First-principles data

Crystal, Symmetry, Case, Functional, Result
Na2TaVO6, "Fm-3m, No. 225", at 12 gigapascals, PET-MAD-S 1.6+D3(BJ) (machine-learned potential), lowest zone-centre optic mode frequency (negative when imaginary) -214.6 cm^-1
Ba2SrTi3O9, Pmm2, -1% uniaxial strain along [010], MACE-MPA-0 (machine-learned potential), lowest zone-centre optic mode frequency (negative when imaginary) -130.0 cm^-1
Mg5Se4Te, "I-4m2, No. 119", -, PET-OMat-S+D3(BJ) (machine-learned potential), lowest zone-centre optic mode frequency (negative when imaginary) 39.26 cm^-1
rhombohedral InSe, -, -, optB88-vdW, lowest zone-centre optic mode frequency (negative when imaginary) 44.02 cm^-1
GaAl2AsSb2, "Imm2, No. 44", at 1.5 gigapascals, MACE-MPA-0 (machine-learned potential), lowest zone-centre optic mode frequency (negative when imaginary) 67.45 cm^-1
CsAu, "Pm-3m, No. 221", "uniaxial strain ∥ [111]: -2.25%, transverse dimensions constant", DFT-LDA, lowest zone-centre optic mode frequency (negative when imaginary) 69.11 cm^-1
Al2NP, P-3m1, -, rev-vdW-DF2, lowest zone-centre optic mode frequency (negative when imaginary) 143.8 cm^-1
PbCaZr2O6, "P4/mmm, No. 123", -, MACE-MPA-0 (machine-learned potential), lowest zone-centre optic mode frequency (negative when imaginary) -193.9 cm^-1
1T-PtSe2, -, -, DFT-LDA, lowest zone-centre optic mode frequency (negative when imaginary) 164.4 cm^-1
Sn2Ge3Si7, "Cm, No. 8", -, GFN1-xTB (tight binding), lowest zone-centre optic mode frequency (negative when imaginary) -27.66 cm^-1
Ga4Te2SeS, "Pm, No. 6", -, PBE+D3(BJ), lowest zone-centre optic mode frequency (negative when imaginary) 50.23 cm^-1
rocksalt TiN, -, ε_biax = +2% in the (001) plane, MEAM (force field), lowest zone-centre optic mode frequency (negative when imaginary) 420.6 cm^-1
Sc5InN6, P2/m, -1% uniaxial strain along [010], DFT (PBE), lowest zone-centre optic mode frequency (negative when imaginary) 122.6 cm^-1
Mg2CdZnO4, "P3m1, No. 156", under +6.75% shear between [1-100] and [0001], MACE-MPA-0 (machine-learned potential), lowest zone-centre optic mode frequency (negative when imaginary) 50.46 cm^-1
GeSi5N8, "I-4, No. 82", "+4.5% (100) biaxial strain, out-of-plane dimension fixed", DFT (PBEsol), lowest zone-centre optic mode frequency (negative when imaginary) 217.1 cm^-1; mean electronic dielectric constant ε∞ 5.194; static refractive index n(0) averaged over directions 2.279
CdO, P4/nmm, -, PBE+D3(BJ), lowest zone-centre optic mode frequency (negative when imaginary) -226.9 cm^-1